{"compound": "Ag2 Cu1 Ta1 Te4", "space_group": "No. 111", "system": "pressurized to 1.5 GPa", "method": "HSE06", "volume [A^3/atom]": 29.8}
{"compound": "Al1 In1 Ni2", "space_group": "No. 194", "method": "HSE12", "calculated electronic band gap [eV]": 0.00}
{"compound": "Cl1 Hg1 I3 Pb2", "space_group": "No. 8", "method": "r²SCAN", "average distance from Cl to its 3 nearest neighbors [Å]": 2.935, "average distance from I to its 3 nearest neighbors [Å]": 3.253}
{"compound": "Sn1 Ta2", "space_group": "No. 139", "method": "HSE06", "ΔH_f [eV per atom]": -0.10}
{"compound": "O8 Sc1 Si2 Ta1", "space_group": "No. 82", "method": "r²SCAN+rVV10", "volume [A^3/atom]": 9.3}
{"compound": "Ca2LaBiO6", "space_group": "C2/m", "method": "r²SCAN", "crystal density [g cm⁻³]": 5.736, "average nearest-neighbor distance ⟨d_NN⟩ [Å]": 2.177, "a-axis lattice constant [Å]": 10.20, "unit cell dimension b [Å]": 6.046, "cell length c [Å]": 5.882, "∠(a, c) of the conventional cell [degrees]": 123.2}
{"compound": "Al2 As1 Ga1 In1 N3", "space_group": "No. 6", "method": "LDA", "volume [A^3/atom]": 14.0}
{"compound": "SrPtAuIn", "space_group": "R3m", "method": "r²SCAN", "resistivity ρ at 300 K [μΩ cm]": 16.5}
{"compound": "Au1 I4 In1", "space_group": "No. 82", "method": "PBEsol+D3", "lowest zone-center optical phonon frequency (negative if imaginary) [cm^-1]": 27.73}
{"compound": "La1 O2 Y1", "space_group": "No. 166", "system": "pressurized to 3 GPa", "method": "r²SCAN", "volume [A^3/atom]": 20.3}
{"compound": "Mo3WSSe7", "space_group": "Pm", "method": "r²SCAN", "calculated lowest direct band-gap energy E_dir [eV]": 1.251}
{"compound": "Mg2 O6 Sr1 Te1", "space_group": "No. 148", "method": "LDA", "calculated electronic band gap [eV]": 3.09}
{"compound": "Li4BaP2", "space_group": "R-3m", "method": "GW (G₀W₀@PBEsol)", "calculated lowest direct band-gap energy E_dir [eV]": 2.031}
{"compound": "Mo1 N6 W2", "space_group": "No. 21", "system": "pressurized to 0.5 GPa", "method": "r²SCAN", "volume [A^3/atom]": 20.6}
{"compound": "La1 Ni2 Sc1 Sn2", "space_group": "No. 164", "system": "pressurized to 3 GPa", "method": "r²SCAN+SOC", "calculated electronic band gap [eV]": 0.00}
{"compound": "Al1 As1 B2 P2", "space_group": "No. 119", "method": "PBEsol", "remark": "without LO-TO splitting", "highest Γ-point phonon frequency [cm^-1]": 694}